Q: What does GGA-PBEsol give for the (100) surface of LaRhSn2 (space group Cmcm) (4.5 Å film)?
A: The average DOS within approximately ±0.2 eV of the Fermi level is 0.661 states/eV per atom.

Task: estimate the HISS result for the (110) face of Ag1 Cu2 Pt1 (space group No. 123) (5.9 Å thin film) (remark: doubtful).
Answer: average DOS within approximately ±0.2 eV of the Fermi level 0.253 states/eV per atom

Task: estimate the GGA-PBEsol result for the (10-11) face of Al2 Dy1 Si2 (space group No. 164) (12.6 Å thin film) (remark: not the ground state).
Answer: average DOS within approximately ±0.2 eV of the Fermi level 1.534 states/eV per atom, spin polarisation of the electronic states near the Fermi level -84.29 % and maximum site-projected spin moment 4.623 μ_B

Task: estimate the SG4 result for VNi2Al (space group P4/mmm).
Answer: average DOS within approximately ±0.2 eV of the Fermi level 0.934 states/eV per atom and average band velocity magnitude at EF 3.205 10⁵ m/s

Task: estimate the HSE result for the (100) face of Cu1 Ga1 N1 Sr1 (space group No. 129) (7.5 Å thin film) (remark: doubtful).
Answer: average DOS within approximately ±0.2 eV of the Fermi level 0.199 states/eV per atom

Q: What does GGA-PBEsol give for a (001)-oriented film of In2 Ni2 Sr1 (film thickness ~10 Å, plane indexed on the ordered lattice, Tl replacing the outermost In atoms) (remark: doubtful)?
A: The average DOS within approximately ±0.2 eV of the Fermi level is 0.698 states/eV per atom.

Q: What does SOGGA give for a (100)-oriented film of Ba1 Sb2 Zn2 (film thickness ~13 Å, plane indexed on the ordered lattice, Hg replacing the outermost Zn atoms)?
A: The average DOS within approximately ±0.2 eV of the Fermi level is 0.434 states/eV per atom.

Q: What does HSE give for Ca1 O4 Y1 (space group No. 8)?
A: The average DOS within approximately ±0.2 eV of the Fermi level is 0.480 states/eV per atom.

Q: What does r2SCAN+SOC give for an atomically thin sheet of Cu1 O4 Sn3 (space group No. 38) (1L)?
A: The average DOS within approximately ±0.2 eV of the Fermi level is 0.092 states/eV per atom.

Q: What does r²SCAN give for a (100)-oriented film of Mg2 Ru2 Sn1 (film thickness ~10 Å, plane indexed on the ordered lattice, Cd replacing the outermost Mg atoms) (remark: doubtful: the cells may be in different spin or electronic states, so their differences needn't come from the stated change)?
A: The average DOS within approximately ±0.2 eV of the Fermi level is 0.606 states/eV per atom.

Q: What does r²SCAN give for the (10-10) face of Co1 Ge1 W1 (space group No. 189) (20.7 Å thin film)?
A: The average DOS within approximately ±0.2 eV of the Fermi level is 0.460 states/eV per atom, the spin polarisation of the electronic states near the Fermi level is 1.42 % and the maximum site-projected spin moment is 1.716 μ_B.

Task: estimate the r2SCAN+D3(BJ) result for the (001) face of C2 U1 W1 (space group No. 62) (11.0 Å thin film).
Answer: average DOS within approximately ±0.2 eV of the Fermi level 0.957 states/eV per atom

Q: What does HISS give for Ti2RhN (space group R-3m)?
A: The average DOS within approximately ±0.2 eV of the Fermi level is 0.521 states/eV per atom and the average band velocity magnitude at EF is 4.333 10⁵ m/s.

Q: What does HSE give for the (10-10) face of N2 Ta1 Y1 (space group No. 166) (4.6 Å thin film)?
A: The average DOS within approximately ±0.2 eV of the Fermi level is 0.124 states/eV per atom.

Task: estimate the MS-PBEl result for the (101) face of Mg2 Pd1 (space group No. 140) (6.3 Å thin film) (remark: doubtful).
Answer: average DOS within approximately ±0.2 eV of the Fermi level 0.409 states/eV per atom

Task: estimate the r²SCAN result for the (110) face of Ag5 Pt1 (space group No. 123) (4.0 Å thin film) (remark: doubtful).
Answer: average DOS within approximately ±0.2 eV of the Fermi level 0.407 states/eV per atom

Q: What does HSE give for Al3 V2 (space group No. 83)?
A: The average DOS within approximately ±0.2 eV of the Fermi level is 0.454 states/eV per atom.

Task: estimate the r²SCAN result for the (001) face of Ag1 W1 (space group No. 67) (9.3 Å thin film).
Answer: average DOS within approximately ±0.2 eV of the Fermi level 0.566 states/eV per atom

Q: What does vdW-DF3-opt1 give for a (100)-oriented film of P1 Sc1 Sr1 (film thickness ~10 Å, plane indexed on the ordered lattice, Sn replacing the outermost Sc atoms)?
A: The average DOS within approximately ±0.2 eV of the Fermi level is 0.867 states/eV per atom.

Task: estimate the r²SCAN result for the (001) surface of V8AlGe2 (space group C2/m) (11.2 Å film) (remark: doubtful: the cells may be in different spin or electronic states, so their differences needn't come from the stated change).
Answer: average DOS within approximately ±0.2 eV of the Fermi level 0.635 states/eV per atom

Q: What does GGA-PBEsol give for the (100) surface of MoFe4 (space group I4/m) (9.6 Å film)?
A: The average DOS within approximately ±0.2 eV of the Fermi level is 0.982 states/eV per atom, the spin polarisation of the electronic states near the Fermi level is -13.26 % and the maximum site-projected spin moment is 2.679 μ_B.

Task: estimate the rMS-RPBEl result for the (001) face of Al2 Ba1 Pt1 (space group No. 63) (14.6 Å thin film).
Answer: average DOS within approximately ±0.2 eV of the Fermi level 0.586 states/eV per atom

Q: What does HSE give for the (110) face of N3 O2 Zr8 (space group No. 12) (16.5 Å thin film)?
A: The average DOS within approximately ±0.2 eV of the Fermi level is 0.360 states/eV per atom.

Q: What does r2SCAN+SOC give for the (010) surface of Hf5Zr2N2 (space group C2/m) (6.6 Å film)?
A: The average DOS within approximately ±0.2 eV of the Fermi level is 0.819 states/eV per atom.

Task: estimate the r²SCAN result for the (100) surface of Ti4Fe (space group I4/m) (3.5 Å film).
Answer: average DOS within approximately ±0.2 eV of the Fermi level 1.085 states/eV per atom

Task: estimate the r²SCAN result for the (010) face of Au4 Ba3 Cu2 (space group No. 12) (6.9 Å thin film).
Answer: average DOS within approximately ±0.2 eV of the Fermi level 0.356 states/eV per atom

Q: What does HSE give for a (10-10)-oriented film of Cu1 Pt2 Si2 Sr1 (≈11-Å-thick layer, indices in the ordered crystal's lattice basis) (remark: doubtful)?
A: The average DOS within approximately ±0.2 eV of the Fermi level is 0.277 states/eV per atom.

Task: estimate the r2SCAN+rVV10 result for the (11-20) face of Hf1 Ni2 Ti1 (space group No. 166) (6.2 Å thin film).
Answer: average DOS within approximately ±0.2 eV of the Fermi level 0.982 states/eV per atom

Task: estimate the HSEsol result for a (001)-oriented film of Ir1 Sc1 Ti1 (film thickness ~8 Å, plane indexed on the ordered lattice, Y replacing the outermost Sc atoms).
Answer: average DOS within approximately ±0.2 eV of the Fermi level 0.519 states/eV per atom, spin polarisation of the electronic states near the Fermi level 2.97 % and maximum site-projected spin moment 0.581 μ_B

Q: What does GAM give for Ru5 Sc1 V4 (space group No. 123)?
A: The average DOS within approximately ±0.2 eV of the Fermi level is 1.216 states/eV per atom.

Q: What does GGA-PBEsol give for a (0001)-oriented film of lithium (t ≈ 15 Å, outermost Li atoms replaced with Mg)?
A: The average DOS within approximately ±0.2 eV of the Fermi level is 0.528 states/eV per atom.

Q: What does SCAN+rVV10 give for the (10-10) face of As2 Ti6 Zn1 (space group No. 189) (11.9 Å thin film)?
A: The average DOS within approximately ±0.2 eV of the Fermi level is 1.064 states/eV per atom.